First-principles data

formula  symmetry  case  method  remark  result
RhIrO$_4$  Cmmm  -0.8% uniaxial strain along [001]  MACE-MPA-0 (machine-learned potential)  -  volume 11.0 Å³/atom
Mg$_2$CrMoO$_8$  Amm2  -0.75% uniaxial strain along [100]  LDA+U  -  volume 12.1 Å³/atom
Ga$_2$ScInN$_4$  P2/m  -  r2SCAN meta-GGA  doubtful  hole mass (harmonic mean over directions) 0.614 m_e
Ba$_4$Ti$_2$MnO$_{10}$  I4/mmm  -  PBE+U  -  net moment 0.21 μB/atom